DFT results

According to SOGGA, CaRh3Sn2 [P6mm] has a formation energy from the elements of -0.6 eV/atom.